DFT results

La$_2$Pd$_2$In (1 0 0) surface [#127], 11.7-Å-thick slab; HSE06 (remark: doubtful: it includes the strain energy of another functional's geometry); surface energy σ: 1.16 J/m2
MgIn$_6$Sn$_2$ (10-11) surface [#164], 8.2-Å-thick slab; LDA (VWN) (remark: doubtful: it includes the strain energy of another functional's geometry); surface energy σ: 0.53 J/m2